Computed values

crystal, symmetry, functional, result
orthorhombic Y2GeNbN5, Cmc21, DFT (r2SCAN), electron mass parallel to the a-axis 0.22 m_0; me*[001] 0.88 m_0; electron effective mass me* along the b direction 1.3 m_0
BaI2·2H2O, C2/c, DFT (r2SCAN), me* at 4° from the (100) plane normal 0.34 m_0; electron effective mass perpendicular to that direction 0.30 m_0
orthorhombic TiOCl, Pmmn, r2SCAN+U+rVV10, electron effective mass me* along the b direction 0.84 m_0; electron mass parallel to the a-axis 42 m_0
triclinic VO(HPO4)·4H2O, P-1, r2SCAN+U+rVV10, electron effective mass at 5° from the a axis 37 m_0
rhombohedral Li3TeSe3Cl, R3m, r2SCAN+rVV10, ab-plane effective electron mass 0.33 m_0; me*[001] 0.94 m_0
rhombohedral KLi2SbI6, R-3, r2SCAN+rVV10, ab-plane effective electron mass 4.0 m_0; me*[001] 4.3 m_0
monoclinic KRhVS3, P21/m, DFT (r2SCAN), electron effective mass me* along the b direction 3.2 m_0; me* (7° from c*) 3.8 m_0; electron effective mass at 7° from the a axis 18 m_0
monoclinic Mg4NF5, C2/m, DFT (r2SCAN), electron effective mass in a direction tilted 15 degrees from the c axis 0.44 m_0; electron effective mass me* along the b direction 0.48 m_0; me* at 15° from the (100) plane normal 0.51 m_0